{"compound": "orthorhombic LaTaO4 (lanthanum tantalum oxide)", "space_group": "Cmc2_1", "system": "(010) face, thickness t = 14.7 Å", "method": "DFT-PBEsol", "calculated smallest direct gap [eV]": 3.315}
{"compound": "Ca3AsBr3", "space_group": "Pm-3m", "method": "PET-OMat-S (machine-learned potential)", "K_0 [GPa]": 35}
{"compound": "Mo", "system": "(111) film, about 10 Å thick, with Nb for the outermost Mo", "method": "DFT-PBEsol", "density of states within about 0.2 eV of the Fermi energy [states/eV per atom]": 1.016}
{"compound": "monoclinic In4Ga3AlN8 (indium gallium aluminum nitride)", "space_group": "Cm", "system": "neutral In vacancy defect (Vac_In) (site 1 of 4), 32-atom supercell, referenced to the pure elements", "method": "PET-OMat-S (machine-learned potential)", "ΔE_f [eV]": 5.8}
{"compound": "monoclinic ordered Ge1.5Si1.5N4", "space_group": "Pm", "method": "HSE06@PBE", "calculated largest spacing between adjacent energy levels near the Fermi level [eV]": 4.848, "calculated occupied-unoccupied gap [eV]": 4.848}
{"compound": "triclinic InAl2Sb3 (indium aluminum antimonide)", "space_group": "P1", "system": "Zn incorporated on the Al sublattice (Zn_Al) (site 4 of 4), 1 out of 8", "method": "DFT-PBEsol", "remark": "doubtful: it includes the strain energy of another functional's geometry", "substitution energy [eV]": 0.8}
{"compound": "moncheite (PtTe2)", "system": "neutral O interstitial (O_i), 27-atom simulation cell", "method": "DFT-PBE", "density of states within about 0.4 eV of the Fermi energy [states/eV per atom]": 0.343}
{"compound": "monoclinic Al5AsGaPSb4", "space_group": "Pm", "method": "PET-OMat-S (machine-learned potential)", "average volume per atom [Å³/atom]": 27}
{"compound": "Ru3Co", "space_group": "C2/m", "system": "(001) surface, 9.1 Å film", "method": "DFT (LDA)", "remark": "doubtful: it includes the strain energy of another functional's geometry", "specific surface energy [J/m2]": 3.7}
{"compound": "beta-NaFeO2-type MgN2Si", "system": "(010) face, thickness t = 16.2 Å", "method": "DFT-PBE", "specific surface energy [J/m2]": 1.9}
{"compound": "Al2CS", "space_group": "R3m", "system": "neutral O interstitial, 28-atom cell, from the pure elements", "method": "DFT-PBEsol", "ΔE_f [eV]": -1.5}
{"compound": "trigonal InGaAlSb3 (indium gallium aluminum antimonide)", "space_group": "P3m1", "system": "(11-20) face, thickness t = 6.7 Å", "method": "PBE+D3", "conduction band minimum below the vacuum level [eV]": 4.5}
{"compound": "HfPt2SSe5", "space_group": "Cm", "system": "sheet, 1 layer", "method": "vdW-DF-C09", "calculated band gap [eV]": 0.7}
{"compound": "rhombohedral Li2TaNbS6 (lithium tantalum niobium sulfide)", "space_group": "R3", "method": "AM05", "ΔE_f [eV per atom]": -1.1}
{"compound": "romarchite (OSn)", "method": "PBE+D3(BJ)", "elastic stiffness c33 [GPa]": 39.69, "elastic stiffness c44 [GPa]": 28.88}
{"compound": "rutile VO2", "space_group": "P42/mnm", "system": "(100) surface, 9.2 Å film", "method": "DFT-PBE", "average nearest-neighbor distance [Å]": 1.843, "vertical distance between the film's topmost and bottommost nuclei [Å]": 8.847, "shortest interatomic contact [Å]": 1.757}
{"compound": "cubic intermetallic LaCe7", "space_group": "Fm-3m", "method": "PET-OMat-S (machine-learned potential)", "average volume per atom [Å³/atom]": 27}
{"compound": "trigonal ordered In0.5Ga0.5P", "space_group": "P3m1", "system": "(11-20) face, thickness t = 8.0 Å", "method": "LAK", "calculated smallest direct gap [eV]": 2.383, "measured": "bulk In0.5Ga0.5P (alloy, F-43m): band gap 1.9 eV (298 K, direct, disordered, lattice-matched to GaAs, spectroscopic ellipsometry)"}
{"compound": "orthorhombic intermetallic TiTaRu2", "space_group": "Pmma", "system": "(100) face, thickness t = 4.4 Å", "method": "DFT-PBE", "specific surface energy [J/m2]": 2.1}
{"compound": "Al2B3As5", "space_group": "R3m", "system": "(11-20) surface, 7.2 Å film", "method": "PBE+D3(BJ)", "remark": "doubtful: it includes the strain energy of another functional's geometry", "specific surface energy [J/m2]": 0.9}
{"compound": "Si-I", "system": "(001) face, hydrogen-terminated film, 12.3 Å thick", "method": "PET-OMat-S (machine-learned potential)", "surface energy referenced to the bulk and molecular H2 [J/m2]": 0.384}
{"compound": "monoclinic In5Ga2P7 (indium gallium phosphide)", "space_group": "Cm", "system": "neutral Ga on the P site (Ga_P) (site 2 of 4), 28-atom supercell, referenced to the pure elements", "method": "DFT-PBEsol", "ΔE_f [eV]": 2.0}
{"compound": "hexagonal ordered Hg0.5Zn0.5Se", "space_group": "P6_3mc", "method": "DFT-PBE", "K_0 [GPa]": 48}
{"compound": "altaite (PbTe)", "system": "neutral Pb vacancy defect (Vac_Pb), 32-atom simulation cell", "method": "DFT-PBEsol", "calculated largest spacing between adjacent energy levels near the Fermi level [eV]": 0.592, "calculated occupied-unoccupied gap [eV]": 0.000, "measured": "undoped PbTe (Fm-3m): band gap 0.32 eV (298 K)"}